Computed values

compound	space group	theory	remark	energy of mixing from W2Pt4Ni3 and Mo2Pt4Ni3 in the C2/m structure [meV/atom]
MoWPt4Ni3	Cm	rVV10	doubtful: it includes the strain energy of another functional's geometry	-0.205